Calculated properties

PBEsol+SOC run on CsKUBr6 (F-43m) finished: net moment = 0.18 μB per atom
GGA-PBEsol run on Co3Al3Si (No. 166) finished: net moment = 0.10 μB per atom
GGA-PBEsol run on TlMnF3 (Pm-3m) finished: net moment = 0.00 μB per atom
TM run on LiMnAu2 (No. 225) finished: net moment = 1.04 μB per atom
GGA-PBEsol run on HfTa2CrC3 (R3m) finished: net moment = 0.04 μB per atom
HSE03 run on NiCuIr (Imma), at 4.5 GPa finished: net moment = 0.61 μB per atom
r²SCAN run on RbAgRuCl6 (No. 149), same cell size and shape as KAgRuCl6 finished: net moment = 0.22 μB per atom
r²SCAN run on KNaUCl6 (Cm) finished: net moment = 0.22 μB per atom